Calculated properties

Crystal	Case	Theory	Remark	d_min(Zn–O) [Å]	Longest Zn–O bond [Å]	Length of the Zn-O bond to the adsorbed species [Å]
clean wurtzite ZnO(10-10)	surface Zn atom (bonded to 3 O, and to O of the adsorbate; 0.1 Å above the adsorbate-free surface's top heavy atom) beside reacted MoO2Cl2 (split into ClMoO2 (on O and Zn) and Cl (on Zn)), 0.75 nm⁻² coverage	r²SCAN+rVV10	other products may be lower	1.97	2.01	1.89